Crystal & Space group & Theory & Result \\
\hline
Bi₂Sb₂SeTe₅ & C2/m, monoclinic & SevenNet-0+D3(BJ) (machine-learned potential) & Hill-averaged shear modulus GH 11.46 GPa; E_Hill 31.34 GPa; Poisson's ratio νH in the Hill approximation 0.367 \\
Mg₃ZnGe₂O₈ & P-3m1, trigonal & rigid-ion Morse (force field) & Hill-averaged shear modulus GH 36.30 GPa; E_Hill 97.88 GPa; c11 133.8 GPa; c12 89.24 GPa; c13 61.40 GPa; c33 313.9 GPa \\